DFT results

crystal  space group  case  theory  remark  result
OH-terminated α-cristobalite SiO₂(101) with 4.9 OH nm⁻² as single silanols  -  reaction O-InMe2* + N2O → O-InMe(OMe)* + N2 (oxidant's insertion; following O-H* + InMe3 → O-InMe2* + CH4; the grafted In is bonded to one O and one OH of the surface), in-plane supercell area of 1.63 nm²  r2SCAN+rVV10  -  slab HOMO energy vs. vacuum before reaction -6.59 eV; vacuum-aligned lowest empty level of the slab before the surface reaction -1.40 eV; change in outward electric dipole moment per cell on forming the activated complex from the unreacted surface 0.05 e Å
Si monovacancy near the interface between Si₂N₂O and Si(001)  -  0.9 Å into the Si from interface 2, at a site bonded to 1 N + 1 O + 2 Si  HISS  one site in one model; the carrier is trapped on other atoms nearby; a broken-symmetry spin state; the same calculation in HSE06 missed its lab check  Et − Ev (0/-1), Si 1.11 eV
clean anatase TiO₂(101)  -  F atom (bonded to B, and to Ti of the surface) of intact adsorbed BF3, adsorption density 0.86 nm⁻²  r2SCAN+rVV10  -  F–B bond length 1.54 Å; F(adsorbate)-Ti(surface) bond distance 2.03 Å; height above the topmost non-hydrogen atom of the adsorbate-free surface 1.2 Å
one Cr atom on free-standing pristine monolayer h-BN, at 2% biaxial tension  -  at the transition state for passing through  r2SCAN+rVV10  -  E_def of the sheet 11.72 eV
LuSi  Cmcm  random distribution of Lu on the Si sublattice, 12% of Si sites, equivalent to 6.2 per 100 total lattice sites, no thermal vibrations, isotropic average  r2SCAN + Kubo-Greenwood on PBEsol geometries  many defects may have changed form on relaxing; a cell changed shape, which a film might not allow  residual resistivity ρ0 165 micro-ohm cm; concentration-normalised residual resistivity of the defects 26 μΩ cm per % of sites
β-Ga₂O₃  C2/m  Zr incorporated on the Ga sublattice complexed with a missing O atom, Ga site: 6-fold O coordination, mean distance 2.00 Å, O site: 3-fold Ga coordination, mean distance 1.87 Å, net moment 0 μB (q = +1) and 1 μB (q = 0)  DD-r2SCAN + one-dimensional multiphonon theory with HSE06 coupling  the pair isn't bound at some charges; other routes probably dominate; such values missed their lab check badly, and real capture can be far faster  direct MPE electron capture cross section at 300 K (initial charge +1) 2.4e-19 cm²
amorphous multicomponent oxide with In, Ga and Zn cations in a mole ratio of 2:3:1  -  O atom (bonded to 2 In and 2 Ga; 3.19 Å from the defect) at an O vacancy (charge +2; the missing O was bonded to 2 In and 1 Ga; nearest metals In at 2.1 Å, In at 2.4 Å, Ga at 2.8 Å, Ga at 3.1 Å and Zn at 3.3 Å)  r²SCAN  such values missed their lab check; a learned potential made the glass; includes a lasting rearrangement of the glass  ¹⁷O quadrupole coupling constant (C_Q) 4.06 MHz; ηQ 0.68
the aqueous cleavage of the Si-O bond of Si(OH)3-OC2H5 (a cluster model of deposited SiO2) by HF with H3O⁺  -  3 further explicit waters, etchant at 1 mol/L, its parts already together, an alternative to the lowest path found, associative path  LC-ωPBE-D3(BJ)/SMD//B3LYP-D4  this method missed its lab check  overall free-energy barrier ΔG‡ (25 °C, largest climb from the reactants or any earlier minimum) 70.9 kJ/mol